Computed values

hybrid DFT (HSE06) run on indium gallium aluminum phosphide (InGaAl4P6) (space group #21) (remark: doubtful: it includes the strain energy of another functional's geometry) finished: mixing enthalpy with respect to I-4m2 GaAl2P3 and I-4m2 InAl2P3 = 1.020 meV/atom